crystal; space group; method; result
monoclinic In2Pt2Sr; P21/m, monoclinic; DFT-r2SCAN; "platinum 5d occupation number per atom 9.2; band center ε_5d − EF of occupied Pt states -3.08 eV; indium 5s occupation number per atom 1.3; band center ε_5s − EF of occupied In states -5.78 eV; indium 5p occupation number per atom 2.2; band center ε_5p − EF of occupied In states -3.03 eV"
monoclinic PbFe3C4O12; C2, monoclinic; r²SCAN+U; "carbon 2p occupation number per atom 1.4; normalized first moment of the occupied C 2p projected density of states about the VBM -7.79 eV; oxygen 2p occupation number per atom 4.8; normalized first moment of the occupied O 2p projected density of states about the VBM -4.98 eV"
monoclinic Eu2GeSe4; P21, monoclinic; r²SCAN+rVV10; "europium 5d occupation number per atom 1.3; europium 4f occupation number per atom 6.9; normalized first moment of the occupied Eu 4f projected density of states about the VBM -0.20 eV; germanium 4s occupation number per atom 1.3; normalized first moment of the occupied Ge 4s projected density of states about the VBM -10.86 eV; germanium 4p occupation number per atom 2.2"
V2InC; P63/mmc; DFT-r2SCAN; "vanadium 3d occupation number per atom 3.9; band center ε_3d − EF of occupied V states -2.51 eV; indium 5s occupation number per atom 1.1; band center ε_5s − EF of occupied In states -6.19 eV; indium 5p occupation number per atom 2.3; band center ε_5p − EF of occupied In states -3.72 eV"